First-principles data

We ran r2SCAN meta-GGA on SrMg₂InGe (No. 107) and found that its heat of formation is -0.47 eV per atom.

We ran DFT (PBEsol) on Zr₁₂ON₃ (No. 149) and found that its heat of formation is -1.12 eV per atom.

When Cs₂Ca₂H₂ClF₃ (No. 69) is calculated with MS0, the heat of formation is -2.33 eV per atom.

When La₆AlSb₂ (No. 189) is calculated with optB88-vdW (remark: doubtful: it includes the strain energy of another functional's geometry), the heat of formation is -0.67 eV per atom.

We ran r2SCAN meta-GGA on Mn₂Co₃Ge (No. 65) and found that its heat of formation is -0.22 eV per atom.

We ran HSE06 hybrid DFT on Cs2GeF2BrCl3 (Fmm2) and found that its heat of formation is -1.90 eV per atom.

We ran DFT (PBEsol) on CoPd2Ge5Sb3 (P1) and found that its heat of formation is -0.09 eV per atom.

When W₈Mo (No. 139) is calculated with SCAN+rVV10 (remark: doubtful: it includes the strain energy of another functional's geometry), the heat of formation is 0.00 eV per atom.

When Sr₃BiS₄ (No. 139) is calculated with DFT (PBEsol), the heat of formation is -1.67 eV per atom.

When Hf₂ZrV₂Se₁₀ (No. 12) is calculated with DFT-LDA (remark: doubtful: it includes the strain energy of another functional's geometry), the heat of formation is -1.06 eV per atom.

When Zr₃NbN₃ (No. 63) is calculated with SG4 (remark: doubtful: it includes the strain energy of another functional's geometry), the heat of formation is -1.56 eV per atom.

We ran r²SCAN+SOC on Y₂HfN₃ (No. 139) and found that its heat of formation is -1.93 eV per atom.

We ran DFT (PBEsol) on AgCuAl (P21/m) and found that its heat of formation is -0.12 eV per atom.

When Ti5VIr6 (Immm) is calculated with DFT (PBEsol), the heat of formation is -0.83 eV per atom.

When Pt₄Si (No. 129) is calculated with HSE06 hybrid DFT (remark: doubtful: it includes the strain energy of another functional's geometry), the heat of formation is -0.56 eV per atom.

We ran SevenNet-0 (machine-learned potential) on Ta₂VCo₃ (No. 194) and found that its heat of formation is -0.28 eV per atom.

We ran HSE06+D3(BJ) on ZrS₂Br₂ (No. 2) (remark: doubtful: it includes the strain energy of another functional's geometry) and found that its heat of formation is -1.52 eV per atom.

When Co₃Si (No. 59) is calculated with r2SCAN meta-GGA, the heat of formation is -0.18 eV per atom.

When Y2C (P-3m1) is calculated with MACE-MPA-0 (machine-learned potential), the heat of formation is -0.32 eV per atom.

We ran r2SCAN meta-GGA on In7Ag (P-6m2) and found that its heat of formation is 0.06 eV per atom.

When Cu₄Rh₂Al₉ (No. 146) is calculated with PET-OMat-S (machine-learned potential), the heat of formation is -0.47 eV per atom.

We ran DFT (PBEsol) on Zr₃CN₂ (No. 187) and found that its heat of formation is -1.53 eV per atom.

When Sr₂PrSbO₆ (No. 14) is calculated with DFT (PBEsol), the heat of formation is -2.67 eV per atom.

We ran HSE06 hybrid DFT on Hf₂ZrTiPd₄Ge₈ (No. 107) and found that its heat of formation is -0.59 eV per atom.

When bismuth tetroxide (No. 15) is calculated with DFT-LDA (remark: doubtful: it includes the strain energy of another functional's geometry), the heat of formation is -1.35 eV per atom.

When Ba₆Zn₆Ge₃SnSi₂ (No. 189) is calculated with BLYP (remark: doubtful: it includes the strain energy of another functional's geometry), the heat of formation is -0.58 eV per atom.

We ran r²SCAN+SOC on SrMg2InSn (I4mm) (remark: doubtful: it includes the strain energy of another functional's geometry) and found that its heat of formation is -0.48 eV per atom.

We ran optB86b-vdW on SrPd₅Bi₂ (No. 71) (remark: doubtful: it includes the strain energy of another functional's geometry) and found that its heat of formation is -0.36 eV per atom.

When Na4Al2Sc2Te5Se3 (Cm) is calculated with HSE06 hybrid DFT, the heat of formation is -1.17 eV per atom.

We ran r²SCAN+D3(BJ)-ATM on an isolated sheet of Sn₂Se₃Te (No. 31) (1 monolayer) and found that its heat of formation is -0.28 eV per atom.

When CaRh₂B₂ (No. 70) is calculated with rMS-RPBEl (remark: doubtful: it includes the strain energy of another functional's geometry), the heat of formation is -0.58 eV per atom.

When Sr₄HgPb₂ (No. 166) is calculated with r2SCAN meta-GGA, the heat of formation is -0.72 eV per atom.